| Compound | System | Theory | Remark | Si IAO charge (ground state) [e] |
|---|---|---|---|---|
| SiO2 film on the Si(001) substrate in model 2 | Si atom (bonded to 3 O at 1.61 to 1.65 Å and 1 Si at 2.49 Å; 1.2 Å from the defect's centre; 5.6 Å into the amorphous SiO2 from the other interface) at an O vacancy (charge 0; 5.2 Å into the amorphous SiO2 from the interface) in a stack | HSE | one small model of the interface | 1.40 |
| (001)Si/HfO2 structure | Si atom (bonded to 1 P at 2.33 Å and 3 Si at 2.37 to 2.42 Å; bonded to the added P; 1.6 Å into the Si from the interface) at a Si dangling bond (backed by two Si and one O) with P in place of the Si (charge 0; 0.4 Å into the Si from the interface) in a stack | HSE | one small model of the interface | -0.03 |
| nitrided SiO2 layer on (11-20)-oriented 4H-SiC | Si atom (bonded to 1 H at 1.78 Å and 4 C at 1.89 to 1.95 Å; bonded to the added H; 6.8 Å into the 4H-SiC from the interface) at interstitial H (charge -1; 6.8 Å into the 4H-SiC from the interface) in a stack | HSE | one small model of the interface | 1.05 |